| compound | space group | system | theory | remark | conduction-band effective mass [m₀] | experiment |
|---|---|---|---|---|---|---|
| monoclinic SnSiO$_4$ | C2 | (100) in-plane biaxial strain of +3% | vdW-DF-cx | - | 0.67 | - |
| rhombohedral sodium antimony disulfide | R$\bar{3}$m | - | PBE | - | 0.23 | - |
| PbAl2ZrO6 | P4/mmm | - | PW91 | - | 0.71 | - |
| monoclinic Ge$_3$Si$_3$N$_8$ | Pm | - | PBE | - | 0.37 | - |
| monoclinic strontium hafnium tin oxide Sr$_2$HfSnO$_6$ | C2/m | at p = 1.5 GPa | PBE | - | 0.39 | - |
| monoclinic Si$_5$GeN$_8$ | Pm | (100) in-plane biaxial strain of -2.4%, no out-of-plane cell relaxation | PBEsol | - | 0.80 | - |
| monoclinic In$_4$Ga$_2$P$_3$As$_3$ | Cm | -1% uniaxial deformation along [001] | PBEsol | doubtful: the gap is so narrow that the bands may be inverted | 0.02 | - |
| α-titanium nitride bromide | - | - | LDA | doubtful | 0.21 | - |
| trigonal hafnium tin sulfide HfSnS$_4$ | P$\bar{3}$m1 | - | optB88-vdW | - | 0.46 | - |
| β-silicon nitride | P6$_3$/m | - | GLLB-SC | - | 0.42 | Si3N4 (amorphous): electron mass = 0.5 m_e (film, approximate value) |
| BaAl2ZrO6 | P21/m | at 1.5 GPa | PBEsol | - | 0.65 | - |
| Pb2SnHfO6 | R3m | - | PBEsol | - | 0.35 | - |
| rhombohedral yttrium gallium nitride YGaN$_2$ | R$\bar{3}$m | with the lattice vectors of ScGaN$_2$ | PBEsol | - | 0.37 | - |
| tetragonal lanthanum niobate | P$\bar{4}$m2 | - | vdW-DF2 | doubtful | 0.68 | - |
| Ge2SbScTe5 | P3m1 | +2% uniaxial strain along [1-100], other dimensions held | GLLB-SC | - | 0.19 | - |
| tetragonal LaZnPO | P4/nmm | - | r²SCAN | - | 0.26 | - |
| trigonal MgCdSSe | P3m1 | - | PBE | - | 0.17 | - |
| 21R-silicon carbide | R3m | (0001) in-plane biaxial strain of -0.8% | GFN1-xTB (tight binding) | - | 0.57 | unstrained SiC (alpha, wurtzite, P63mc): electron mass = 0.6 m_e (300 K) |
| tungsten molybdenum sulfide WMoS$_4$ | - | 2D sheet, uniaxial strain of +2% in the sheet plane, transverse to the shortest primitive vector | PBEsol | - | 0.38 | - |
| Al2CS | P3m1 | -1.6% biaxial strain in the (11-20) plane | PBEsol | doubtful: the k-points may have missed a band edge, or a crossing of bands | 0.36 | - |
| CsNbWO6 | Imma | - | PBE | - | 0.75 | - |
| monoclinic HfSi$_3$O$_8$ | C2 | +1.6% strain along [001], no Poisson relaxation | PBE | - | 0.63 | - |
| monoclinic gallium aluminum oxide Ga$_3$AlO$_6$ | Cm | +1.6% strain along [010], no Poisson relaxation | PBEsol+D3 | - | 0.25 | - |
| Pb3O4 | P42/mbc | +2% uniaxial strain along [100] | PBEsol | - | 0.37 | - |
| monoclinic BAl$_7$N$_8$ | Cm | - | PBEsol | - | 0.40 | - |
| RbBe2BO3F2 | R32 | - | PBEsol | - | 0.55 | - |
| Pb2SbBr | P3m1 | -0.75% biaxial strain in the (0001) plane | GLLB-SC | - | 0.41 | - |
| trigonal yttrium scandium indium nitride YScInN$_3$ | P3m1 | - | PBE | - | 0.48 | - |
| KLa2TaO6 | P21/c | - | PBEsol | - | 0.93 | - |
| triclinic silicon dioxide | P1 | (001) in-plane biaxial strain of +1%, no out-of-plane cell relaxation | PBEsol | - | 0.58 | SiO2 (amorphous): electron mass = 0.5 m_e (film, tunnelling effective mass, thermally grown thin oxide, Fowler-Nordheim tunnelling) |
| rhombohedral sodium lithium niobium oxide NaLiNb$_2$O$_6$ | R3 | - | r²SCAN | - | 1.37 | - |
| monoclinic Si$_2$GeO$_6$ | C2 | (001) in-plane biaxial strain of +0.8% | PBEsol | - | 0.53 | - |